At the PET-MAD-S 1.6 (machine-learned potential) level, cubic InPdTiMg [F4̄3m, No. 216] shows a Voigt–Reuss–Hill shear modulus of 18.97 GPa, a Hill Young's modulus E_H of 53.34 GPa, a c11 of 109.1 GPa, a c12 of 87.01 GPa, a c44 of 27.29 GPa and a polycrystalline Poisson's ratio ν (Hill average) of 0.406.